r²SCAN+rVV10 run on rhombohedral PdCoO2(0001) on cubic potassium zinc fluoride (100), coincidence cell 3 finished: shortest interatomic distance across the interface = 2.12 Å, interface dipole barrier = 0.534 eV
r²SCAN+rVV10 run on P-6m2 TaN(10-10) on C2/c Y2SiO5(10-1) finished: shortest interatomic distance across the interface = 2.14 Å, interface dipole barrier = 0.482 eV